| compound | space group | case | theory | remark | result |
|---|---|---|---|---|---|
| SmCoSi | No. 129 | at 6 GPa | DFT-PBEsol | - | D(E) averaged from about 0.2 eV below to about 0.2 eV above EF 2.932 states/eV per atom; DOS spin polarization near EF 76.76 %; highest spin moment of any atom 5.450 μB |
| Ir8Ge | No. 139 | on the lattice of Ni8Ge | DFT-r2SCAN | - | D(E) averaged from about 0.2 eV below to about 0.2 eV above EF 0.787 states/eV per atom |
| ZrRh4Ga3 | No. 166 | +1% biaxial strain in the (0001) plane | BEEF-vdW | - | D(E) averaged from about 0.2 eV below to about 0.2 eV above EF 0.588 states/eV per atom |
| CoNiGe2Si2 | No. 160 | - | DFT-PBEsol | - | D(E) averaged from about 0.2 eV below to about 0.2 eV above EF 0.225 states/eV per atom |
| CsLiHg4Bi2 | No. 156 | on the lattice of CsNa4LiBi2 | DFT-PBEsol | - | D(E) averaged from about 0.2 eV below to about 0.2 eV above EF 0.462 states/eV per atom |
| Y2CrMoCSi2 | Cm | - | MN15-L | - | D(E) averaged from about 0.2 eV below to about 0.2 eV above EF 0.312 states/eV per atom |
| Co6BGe2 | No. 189 | - | MVS | - | D(E) averaged from about 0.2 eV below to about 0.2 eV above EF 0.960 states/eV per atom; DOS spin polarization near EF -76.35 %; highest spin moment of any atom 1.382 μB |
| Cd2SnS2Te | I4/mmm | - | DFT (LDA) | - | D(E) averaged from about 0.2 eV below to about 0.2 eV above EF 0.123 states/eV per atom |
| Co3IrN | No. 221 | - | optB88-vdW | - | D(E) averaged from about 0.2 eV below to about 0.2 eV above EF 1.386 states/eV per atom; DOS spin polarization near EF -44.74 %; highest spin moment of any atom 1.292 μB |
| WMg6 | No. 225 | - | MS-PBEl | - | D(E) averaged from about 0.2 eV below to about 0.2 eV above EF 1.085 states/eV per atom |
| Co4Pt5 | I4/mmm | - | DFT (LDA) | - | D(E) averaged from about 0.2 eV below to about 0.2 eV above EF 1.059 states/eV per atom; DOS spin polarization near EF -33.56 %; highest spin moment of any atom 1.767 μB |
| LiRuPb2O6 | I4/m | - | DFT-r2SCAN | - | D(E) averaged from about 0.2 eV below to about 0.2 eV above EF 0.348 states/eV per atom |
| Lu2FeGaC | No. 123 | - | vdW-DF2 | - | D(E) averaged from about 0.2 eV below to about 0.2 eV above EF 0.689 states/eV per atom |
| RuNi2Al3 | No. 123 | - | DFT-HSE06 | - | D(E) averaged from about 0.2 eV below to about 0.2 eV above EF 0.219 states/eV per atom |
| OsAl2B2 | P4/mbm | on the lattice of FeAl2B2 | DFT-HSE06 | - | D(E) averaged from about 0.2 eV below to about 0.2 eV above EF 0.155 states/eV per atom |
| Ti5Pt | No. 65 | +3% uniaxial strain along [010] | DFT (LDA) | - | D(E) averaged from about 0.2 eV below to about 0.2 eV above EF 1.248 states/eV per atom |
| ZrTaAu8 | No. 65 | - | r2SCAN-L | - | D(E) averaged from about 0.2 eV below to about 0.2 eV above EF 0.491 states/eV per atom |
| ReMoTe4 | - | free-standing 2D crystal | DFT-r2SCAN | - | D(E) averaged from about 0.2 eV below to about 0.2 eV above EF 0.315 states/eV per atom |
| Pb3ZnSe2Te2 | No. 25 | on the lattice of Hg3ZnSe2Te2 | WC | - | D(E) averaged from about 0.2 eV below to about 0.2 eV above EF 0.439 states/eV per atom |
| TaS2 | R-3m | - | r2SCAN+D3(BJ) | - | D(E) averaged from about 0.2 eV below to about 0.2 eV above EF 0.508 states/eV per atom; shear modulus (VRH average) 30.77 GPa; VRH Young's modulus 76.53 GPa; elastic stiffness c11 177.9 GPa; elastic stiffness c12 40.58 GPa; elastic stiffness c13 11.09 GPa |
| TiCl3 | - | free-standing 2D crystal | DFT-PBEsol | - | D(E) averaged from about 0.2 eV below to about 0.2 eV above EF 0.644 states/eV per atom; DOS spin polarization near EF 99.85 %; highest spin moment of any atom 0.821 μB |
| HfSnSe2Te2 | No. 8 | - | HSE06+D3(BJ) | - | D(E) averaged from about 0.2 eV below to about 0.2 eV above EF 0.173 states/eV per atom |
| hexagonal close-packed Al | - | +3.6% shear strain between [0001] and [11-20] | WC | - | D(E) averaged from about 0.2 eV below to about 0.2 eV above EF 0.414 states/eV per atom; ⟨vF⟩ 14.46 10⁵ m/s |
| Ir3B2 | Imma | - | DFT-PBEsol | - | D(E) averaged from about 0.2 eV below to about 0.2 eV above EF 0.353 states/eV per atom |
| Cr3Sn | Pm-3n | on the lattice of Mo3Sn | DFT (LDA) | - | D(E) averaged from about 0.2 eV below to about 0.2 eV above EF 1.230 states/eV per atom; highest spin moment of any atom 0.000 μB |
| Ga2AsTe | No. 194 | - | PBEsol+SOC | doubtful | D(E) averaged from about 0.2 eV below to about 0.2 eV above EF 0.397 states/eV per atom |
| Sn2SiGe2 | No. 160 | - | DFT-r2SCAN | - | D(E) averaged from about 0.2 eV below to about 0.2 eV above EF 0.073 states/eV per atom |
| HfSTe | No. 166 | - | SCAN+rVV10 | - | D(E) averaged from about 0.2 eV below to about 0.2 eV above EF 0.149 states/eV per atom |
| TaZnIn2 | P4/mmm | - | WC | - | D(E) averaged from about 0.2 eV below to about 0.2 eV above EF 0.658 states/eV per atom; ⟨vF⟩ 4.963 10⁵ m/s |
| Ni3Cu | No. 139 | - | DFT-r2SCAN | - | D(E) averaged from about 0.2 eV below to about 0.2 eV above EF 0.935 states/eV per atom; DOS spin polarization near EF -65.67 %; highest spin moment of any atom 0.614 μB |
| YSc2InP | P4/mmm | - | DFT-r2SCAN | - | D(E) averaged from about 0.2 eV below to about 0.2 eV above EF 0.441 states/eV per atom |
| ZnN | No. 216 | on the lattice of CoN | optB88-vdW | - | D(E) averaged from about 0.2 eV below to about 0.2 eV above EF 0.625 states/eV per atom; ⟨vF⟩ 5.327 10⁵ m/s |